Calculated properties

## AlPt3 (I4/mcm, tetragonal)
r2SCAN results
net magnetic moment: 0.00 μB/atom

## ThSe (P-6m2, hexagonal)
r2SCAN results
net magnetic moment: 0.00 μB/atom

## MgZnSi2O6 (Pbca)
r²SCAN+rVV10 results
net magnetic moment: 0.00 μB/atom

## PbYCa2H4 (P4/mmm, tetragonal)
r2SCAN results
net magnetic moment: 0.00 μB/atom